{"formula": "C20H40Cl2CoN8O6", "sg": "P-1", "xc": "r²SCAN+rVV10", "average Bader volume of N [Å³]": 12.0, "average Bader volume of H [Å³]": 5.0, "average Bader volume of Co [Å³]": 9.4, "average Bader volume of C [Å³]": 9.2, "average Bader volume of O [Å³]": 19.5, "average Bader volume of Cl [Å³]": 34.7}
{"formula": "trigonal BaCaGa4O8", "sg": "P-31m, No. 162", "xc": "DFT-r2SCAN", "average Bader volume of Ba [Å³]": 23.3, "average Bader volume of Ca [Å³]": 11.9, "average Bader volume of Ga [Å³]": 8.7, "average Bader volume of O [Å³]": 15.2}
{"formula": "tetragonal La14SnY", "sg": "P4/mmm, No. 123", "xc": "DFT-r2SCAN", "average Bader volume of La [Å³]": 35.3, "average Bader volume of Y [Å³]": 30.3, "average Bader volume of Sn [Å³]": 42.1}
{"formula": "Co3SnO8", "sg": "P63mc", "xc": "r²SCAN+U", "average Bader volume of Co [Å³]": 6.7, "average Bader volume of Sn [Å³]": 10.2, "average Bader volume of O [Å³]": 12.0}